DFT results

We ran r2SCAN on r2SCAN+rVV10 geometries on the reaction Ge-Se + H2S → Ge-SH + H-Se of one molecule with one Ge-Se bond in GeSe2 in non-crystalline form (at one 2.44 Å bond picked for a low transition state, with the attacked Ge bonded to 2 Se, and the leaving Se to 2 Ge at an angle of 94° to the bond) (remark: the same calculation in r2SCAN+rVV10 missed its lab check on reaction energies; a learned potential made the glass; the attacked bond doesn't fully break) and found that its product-state energy with the free molecule plus empty glass as the zero of energy (negative = more stable) is 0.52 eV.
We ran r2SCAN+rVV10 on the reaction La-O + HCl → La-Cl + H-O of one molecule with one La-O bond in La2Si2O7 in non-crystalline form (at one 2.64 Å bond picked as typical, with the attacked La bonded to 8 O, and the leaving O to 1 Si and 3 La at angles of 94°, 98° and 113° to the bond) (remark: this method missed its lab check on reaction energies; a learned potential made the glass; other bonds change too; the search is unsure in glasses with a metal; the molecule falls apart with no barrier; the attacked bond doesn't fully break) and found that its product-state energy with the free molecule plus empty glass as the zero of energy (negative = more stable) is -0.43 eV.
We ran rev-vdW-DF2 on the surface reaction AlBrCl2* → AlBrCl* + Cl* on aluminum-terminated D023-ZrAl3(110) (remark: this method puts whole depositions too far uphill) and found that its reaction energy at infinite separation of the adsorbed species is -0.05 eV.
When the cleavage of HCOOH* into CHOH* and O* on the (0001) face of ruthenium predosed with 1.3 chd per square nanometre (1.59 nm² cell, chd: 1,3-cyclohexadiene) is calculated with r2SCAN+rVV10//rev-vdW-DF2 (remark: not checked against measurements; an adsorbed state may be short-lived; the search may have missed a lower arrangement of the layer), the reaction energy at infinite separation of the adsorbed species is -0.80 eV.
We ran optB88-vdW//rev-vdW-DF2 on NH3* + I* → NH2* + HI* on Mo/Si-terminated tetragonal MoSi2(110) (remark: not checked against measurements) and found that its reaction energy at infinite separation of the adsorbed species is 1.30 eV.
We ran rev-vdW-DF2 on the AlCl4* → AlCl3* + Cl* step on a η2-CuAl(001) slab with Al/Cu termination, Miller indices referred to axes b < c < a (remark: this method puts whole depositions too far uphill) and found that its reaction energy at infinite separation of the adsorbed species is -0.30 eV.
When the reaction SiH4* → SiH3* + H* on Ni-terminated δ-Ni2Si(100) (axes b < a < c) precovered with 13.4 Si per nm² (1.05 nm² cell) is calculated with rev-vdW-DF2 (remark: not checked against measurements; the surface itself rearranges), the reaction energy at infinite separation of the adsorbed species is -1.28 eV.
When the reaction B-C + CH3OH → B-OCH3 + H-C of one molecule with one B-C bond in amorphous SiBCN with 8 at.% H (Si28B24N54C8H10 model) (at one 1.64 Å bond picked for a low transition state, with the attacked B bonded to 1 N and 2 C, and the leaving C to 2 B and 2 Si at angles of 91°, 117° and 121° to the bond) is calculated with r2SCAN+rVV10 (remark: this method missed its lab check on reaction energies; the glass is a bond-switching model; this glass's gap and easiest reactions may be those of defects; the molecule splits at another bond first), the product-state energy with the free molecule plus empty glass as the zero of energy (negative = more stable) is -2.08 eV.
When the etch step (*Ge)2SiCl2 → the surface without it + SiCl2(g) (SiCl2 leaving; once the site has reacted with 1 HCl) on Si0.5Ge0.5(100)-(2×1):Cl (one Cl per dimer atom) (at the Si that starts bonded to Cl at 2.05, Cl at 2.07, Ge at 2.40 and Ge at 2.41 Å, whose 2.41 Å bond breaks, whose 2.40 Å bond breaks, 1.22 nm² cell) is calculated with r2SCAN+rVV10 (remark: not checked against measurements; includes the strain of a crowded layer; one random arrangement of the alloy), the ΔE_r with products still adsorbed is 1.76 eV.
When the reaction SiBr* + H* → HBr* + Si* on Si-terminated HfSi(210) (axes b < c < a) is calculated with optB88-vdW//rev-vdW-DF2 (remark: not checked against measurements), the reaction energy at infinite separation of the adsorbed species is 1.11 eV.
When the etch step (*Si)(*SiH)2Si• + F2(g) → (*Si)(*SiH)2SiF + F(g) (the dangling bond taking F from F2) on (110) surface of silicon with every outermost atom terminated by a single hydrogen atom (1.25 nm² cell) is calculated with RPBE//r2SCAN+rVV10 (remark: not checked against measurements; other bonds change too), the overall reaction energy (isolated reactants to isolated products) is -3.62 eV, the ΔE_rxn from isolated reactants to adsorbed products (before desorption) is -7.06 eV and the E_des of the gaseous product is 3.44 eV.
We ran rev-vdW-DF2 on the step in which adsorbed Ir(CH2CHCH2)2 and adsorbed H react to give adsorbed Ir(CH2CHCH2) and adsorbed CH3CHCH2 on Ir(100) (remark: this method puts whole depositions too far uphill) and found that its reaction energy at infinite separation of the adsorbed species is 0.31 eV.
We ran RPBE//r2SCAN+rVV10 on the etch step (*O)3Si(OH) + HF(g) + NH3(g) → (*O)3SiF + H2O(g) + NH3(g) (HF replacing OH, with NH3 as the proton's relay) on amorphous SiO2 with 1.4 free OH per nm² (at the Si that starts bonded to O at 1.62, O at 1.64, O at 1.64 and O at 1.66 Å, whose 1.62 Å bond breaks, 1.45 nm² cell) (remark: not checked against measurements; one patch of a glass that a learned potential made; one site of one small amorphous model; other bonds change too; the surface is metastable, as it has a lower form) and found that its overall reaction energy (isolated reactants to isolated products) is -0.46 eV.
We ran optB88-vdW//rev-vdW-DF2 on the bond-breaking step CH3OH* → CH2OH* + hydrogen adatom on molybdenum (321) with a preadsorbed C6H6 density of 1.2 nm⁻² (1.67 nm² cell) (remark: not checked against measurements) and found that its reaction energy at infinite separation of the adsorbed species is -0.56 eV.
We ran RPBE//r2SCAN+rVV10 on the etch step (*Sb)2GaF → the surface without it + GaF(g) (GaF leaving; once the site has reacted with 1 HF) on GaSb(110) at zero adsorbate coverage (1.58 nm² cell) (remark: not checked against measurements; it's only for a move to another site) and found that its ΔE_rxn before desorption of the products is 0.29 eV.
We ran r2SCAN+rVV10//rev-vdW-DF2 on the reaction CCHCHCHCCHCHC* → CCHCHCCCHCHC* + H* on Pt(111) (remark: not checked against measurements) and found that its reaction energy at infinite separation of the adsorbed species is 0.04 eV.